Simulation summary

[PBE+D3(BJ)] rhombohedral VBiC2 in R3m (remark: doubtful: the cell is unstable against strain in DFT): elastic stiffness coefficient c11 = 206.1 GPa, elastic stiffness coefficient c12 = 92.83 GPa, elastic stiffness coefficient c13 = 24.57 GPa, elastic stiffness coefficient c33 = 57.06 GPa, elastic stiffness coefficient c44 = -18.38 GPa
[SevenNet-0 (machine-learned potential)] tetragonal MoNi in P4/mmm: elastic stiffness coefficient c11 = 359.5 GPa, elastic stiffness coefficient c12 = 171.0 GPa, elastic stiffness coefficient c13 = 211.3 GPa, elastic stiffness coefficient c33 = 316.1 GPa, elastic stiffness coefficient c44 = 78.82 GPa
[MACE-MPA-0 (machine-learned potential)] cubic BiPtRhCd in F-43m: elastic stiffness coefficient c11 = 105.2 GPa, elastic stiffness coefficient c12 = 115.7 GPa, elastic stiffness coefficient c44 = 29.15 GPa
[PBEsol] SnO2 in P3221 (remark: doubtful): elastic stiffness coefficient c11 = 12.81 GPa, elastic stiffness coefficient c33 = 40.49 GPa, elastic stiffness coefficient c44 = 0.33 GPa
[WC] NaCl-type VO (remark: doubtful: the cell is unstable against strain in DFT): elastic stiffness coefficient c11 = 514.0 GPa, elastic stiffness coefficient c12 = 153.7 GPa, elastic stiffness coefficient c44 = -73.87 GPa
[PET-OMat-S (machine-learned potential)] rhombohedral ordered Sn0.5Ge0.5N in R-3m: elastic stiffness coefficient c11 = 246.9 GPa, elastic stiffness coefficient c12 = 86.05 GPa, elastic stiffness coefficient c13 = 85.56 GPa, elastic stiffness coefficient c33 = 247.2 GPa, elastic stiffness coefficient c44 = 0.43 GPa
[PBE+D3(BJ)] tetragonal ZnSnO2 in P4mm (remark: doubtful: the cell is unstable against strain in DFT): elastic stiffness coefficient c11 = 90.58 GPa, elastic stiffness coefficient c12 = 84.04 GPa, elastic stiffness coefficient c13 = 9.21 GPa, elastic stiffness coefficient c33 = 20.13 GPa, elastic stiffness coefficient c44 = -5.25 GPa
[r2SCAN+D3(BJ)-ATM] InBNP in P3m1, on the lattice of GaBNP: elastic stiffness coefficient c11 = 388.7 GPa, elastic stiffness coefficient c12 = 170.2 GPa, elastic stiffness coefficient c13 = 168.7 GPa, elastic stiffness coefficient c33 = 651.5 GPa, elastic stiffness coefficient c44 = -3.55 GPa